| Crystal | Case | Functional | Remark | Result |
|---|---|---|---|---|
| La2O3(0001) (hexagonal, hydroxylated, 10.0 OH/nm²) | surface O atom (bonded to H and 2 La, and to Al of the adsorbate; 0.2 Å above the adsorbate-free surface's top heavy atom) beside the adsorbed product of the step O-AlCl2* + H2O → O-AlCl(OH)* + HCl (earlier: AlCl3 monomer binds at O-H and loses Cl as HCl), coverage 0.83 per nm² | r2SCAN ΔSCF on r2SCAN+rVV10 geometries | its lab check passed, but had no case like this; one of several forms of this termination; the surface is metastable, as it has a lower form; the substrate's O line converged slowly; the product may have lower forms | initial-state part of the O 1s shift (relative to the substrate's own line) 1.94 eV |
| SiO2(101) (α-cristobalite, single SiOH: 4.9 nm⁻²) | O atom (in C4H12NO3Si; bonded to O and Si) of the adsorbed product of the step O-SiMe2(NMe2)* + O3 → O-SiMe(NMe2)(OOOMe)* (earlier: SiMe2(NMe2)2 binds at O-H and loses NMe2 as HNMe2), coverage 0.61 per nm² | r2SCAN ΔSCF on r2SCAN+rVV10 geometries | not checked against measurements; the product may have lower forms | initial-state part of the O 1s shift (relative to O bonded to O in gaseous O3) -1.97 eV |